Simulation summary

Task: estimate the HSE06 + transition-state theory with r2SCAN prefactors result for a-In-Ga-O (In:Ga = 1:2) containing an O_i defect (mean across sites) (remark: a learned potential made the glass; not checked against measurements; it may sooner change its charge at most sites; a lower hop is often missed).
Answer: log10 k_hop, O-O bond passing to a different O pair via the lowest barrier, k in s⁻¹, q = 0, 100 °C -6.8, log10 k_hop, O-O bond passing to a different O pair via the lowest barrier, k in s⁻¹, q = 0, 250 °C -1.1 and log10 k_hop, O-O bond passing to a different O pair via the lowest barrier, k in s⁻¹, q = 0, 400 °C 2.1

Q: What does HSE06 + transition-state theory with r2SCAN prefactors give for vacant O site in amorphous In–Sn–Zn oxide (In:Sn:Zn = 1:1:1) (mean across sites) (remark: a learned potential made the glass; not checked against measurements)?
A: The log10(k/s⁻¹) for the lowest-barrier vacancy jump at 100 °C, q = +2 is 5.0, the log10(k/s⁻¹) for the lowest-barrier vacancy jump at 250 °C, q = +2 is 7.3 and the log10(k/s⁻¹) for the lowest-barrier vacancy jump at 400 °C, q = +2 is 8.5.

Q: What does HSE06 (relaxed in HSE06) + transition-state theory with r2SCAN prefactors give for a-Ga-Zn-O (Ga:Zn = 2:1) containing an H_i defect (mean across sites) (remark: a learned potential made the glass; not checked against measurements)?
A: The log10 hopping rate [s⁻¹], easiest (lowest-Ea) H hop among metals, charge -1, 100 °C is 1.9.

Task: estimate the HSE06 + transition-state theory with r2SCAN prefactors result for an O vacancy trapping two H in amorphous InGaZnO4 prepared by cooling at 270 K/ps (mean across sites) (remark: a learned potential made the glass; not checked against measurements; in r2SCAN it would probably ionise first at some sites).
Answer: log10 hopping rate [s⁻¹], easiest (lowest-Ea) H hop among metals, charge 0, 100 °C 0.5

Task: estimate the r2SCAN + transition-state theory result for single hydrogen atom at an oxygen vacancy site in amorphous In-Ga-Zn oxide, cation ratio In:Ga:Zn = 5:1:6 (mean across sites) (remark: a learned potential made the glass; not checked against measurements; in r2SCAN it would probably ionise first at some sites).
Answer: base-10 logarithm of the transition-state-theory rate (per second) for metal-bound H to hydroxyl conversion over the lowest barrier, q = +1, 100 °C 0.1

Task: estimate the HSE06 (relaxed in HSE06) + transition-state theory with r2SCAN prefactors result for a-In2O3 with interstitial Cl (mean across sites) (remark: a learned potential made the glass; not checked against measurements; a lower hop is often missed; one hop doesn't show how mobile it is).
Answer: log10 Γ for the lowest-barrier hop of Cl to another site, Γ in s⁻¹, q = -1, 100 °C -10.5, log10 Γ for the lowest-barrier hop of Cl to another site, Γ in s⁻¹, q = -1, 250 °C -3.7 and log10 Γ for the lowest-barrier hop of Cl to another site, Γ in s⁻¹, q = -1, 400 °C 0.0

Q: What does r2SCAN + transition-state theory give for a V_O filled by two H in amorphous In-Ga-Zn-O, In:Ga:Zn = 3:2:1 (mean across sites) (remark: a learned potential made the glass; not checked against measurements; in r2SCAN it would probably ionise first at some sites)?
A: The log10 rate constant (s⁻¹) for the lowest-barrier conversion of two metal-bound H into one metal-bound H and a hydroxyl, q = 0, T = 100 °C is -1.9, the log10 rate constant (s⁻¹) for the lowest-barrier conversion of two metal-bound H into one metal-bound H and a hydroxyl, q = 0, T = 250 °C is 2.3 and the log10 rate constant (s⁻¹) for the lowest-barrier conversion of two metal-bound H into one metal-bound H and a hydroxyl, q = 0, T = 400 °C is 4.7.

Task: estimate the HISS + transition-state theory with r2SCAN prefactors result for the V_O-2H complex in a-Ga2O3 (mean across sites) (remark: a learned potential made the glass; not checked against measurements).
Answer: log10 rate constant (s⁻¹) for the lowest-barrier conversion of two metal-bound H into one metal-bound H and a hydroxyl, q = 0, T = 100 °C -5.6, log10 rate constant (s⁻¹) for the lowest-barrier conversion of two metal-bound H into one metal-bound H and a hydroxyl, q = 0, T = 250 °C -0.2 and log10 rate constant (s⁻¹) for the lowest-barrier conversion of two metal-bound H into one metal-bound H and a hydroxyl, q = 0, T = 400 °C 2.8

Task: estimate the HSE06 + transition-state theory with r2SCAN prefactors result for an interstitial N2 molecule in amorphous In-Ga-Zn oxide (In:Ga:Zn = 1:1:4) (sites beside voids, averaged) (remark: a learned potential made the glass; not checked against measurements; a lower hop is often missed; one hop doesn't show how mobile it is).
Answer: log10 of the lowest-barrier hop rate per second for N2 migration, charge 0, at 100 °C -12.1, log10 of the lowest-barrier hop rate per second for N2 migration, charge 0, at 250 °C -5.0 and log10 of the lowest-barrier hop rate per second for N2 migration, charge 0, at 400 °C -1.2

Q: What does HSE06 (relaxed in HSE06) + transition-state theory with r2SCAN prefactors give for one Cl atom replacing one O atom in amorphous In-Ga-Zn oxide (In:Ga:Zn atomic ratio 2:3:1) (mean across sites) (remark: a learned potential made the glass; not checked against measurements; a lower hop is often missed; one hop doesn't show how mobile it is)?
A: The log10 Γ for the lowest-barrier hop of Cl to another site, Γ in s⁻¹, q = +1, 100 °C is -3.7, the log10 Γ for the lowest-barrier hop of Cl to another site, Γ in s⁻¹, q = +1, 250 °C is 1.2 and the log10 Γ for the lowest-barrier hop of Cl to another site, Γ in s⁻¹, q = +1, 400 °C is 3.9.

Q: What does HSE06 + transition-state theory with r2SCAN prefactors give for an H-occupied O vacancy in amorphous In-Y oxide with In:Y = 5:1 (mean across sites) (remark: a learned potential made the glass; not checked against measurements; in r2SCAN it would probably ionise first at some sites)?
A: The log10 hopping rate [s⁻¹], easiest (lowest-Ea) H hop among metals, charge +1, 100 °C is -4.5, the log10 hopping rate [s⁻¹], easiest (lowest-Ea) H hop among metals, charge +1, 250 °C is 0.6 and the log10 hopping rate [s⁻¹], easiest (lowest-Ea) H hop among metals, charge +1, 400 °C is 3.5.

Task: estimate the HSE06 + transition-state theory with r2SCAN prefactors result for an H-occupied O vacancy in amorphous In-Ga oxide with In:Ga = 2:1 (mean across sites) (remark: a learned potential made the glass; not checked against measurements; in r2SCAN it would probably ionise first at some sites).
Answer: log10 hopping rate [s⁻¹], easiest (lowest-Ea) H hop among metals, charge +1, 100 °C -9.4, log10 hopping rate [s⁻¹], easiest (lowest-Ea) H hop among metals, charge +1, 250 °C -2.9 and log10 hopping rate [s⁻¹], easiest (lowest-Ea) H hop among metals, charge +1, 400 °C 0.7

Task: estimate the HSE06 (relaxed in HSE06) + transition-state theory with r2SCAN prefactors result for Cl_O in amorphous In-Ga oxide (In:Ga = 1:5) (mean across sites) (remark: a learned potential made the glass; not checked against measurements; a lower hop is often missed; one hop doesn't show how mobile it is).
Answer: log10 Γ for the lowest-barrier hop of Cl to another site, Γ in s⁻¹, q = +1, 100 °C -14.9, log10 Γ for the lowest-barrier hop of Cl to another site, Γ in s⁻¹, q = +1, 250 °C -6.9 and log10 Γ for the lowest-barrier hop of Cl to another site, Γ in s⁻¹, q = +1, 400 °C -2.4

Q: What does HSE06 + transition-state theory with r2SCAN prefactors give for a molecule of N2 occupying an interstice in an amorphous oxide of In and Zn in the atomic ratio 1:2 (sites beside voids, averaged) (remark: a learned potential made the glass; not checked against measurements; a lower hop is often missed; one hop doesn't show how mobile it is)?
A: The log10 of the lowest-barrier hop rate per second for N2 migration, charge 0, at 100 °C is -9.6, the log10 of the lowest-barrier hop rate per second for N2 migration, charge 0, at 250 °C is -3.1 and the log10 of the lowest-barrier hop rate per second for N2 migration, charge 0, at 400 °C is 0.5.

Task: estimate the HSE06 (relaxed in HSE06) + transition-state theory with r2SCAN prefactors result for an O vacancy in amorphous In-Al oxide (In:Al = 2:1) (mean over sites) (remark: a learned potential made the glass; not checked against measurements; leaves out hops that are too fast for the theory, which lowers the mean).
Answer: log10(k/s⁻¹) for the lowest-barrier vacancy jump at 400 °C, q = +2 8.7

Q: What does HSE06 + transition-state theory with r2SCAN prefactors give for one H substituting for O in amorphous SnO2 (mean across sites) (remark: a learned potential made the glass; not checked against measurements; in r2SCAN it would probably ionise first at some sites; leaves out hops that are too fast for the theory, which lowers the mean)?
A: The base-10 logarithm of the transition-state-theory rate (per second) for metal-bound H to hydroxyl conversion over the lowest barrier, q = +1, 100 °C is 1.7, the base-10 logarithm of the transition-state-theory rate (per second) for metal-bound H to hydroxyl conversion over the lowest barrier, q = +1, 250 °C is 5.0 and the base-10 logarithm of the transition-state-theory rate (per second) for metal-bound H to hydroxyl conversion over the lowest barrier, q = +1, 400 °C is 6.9.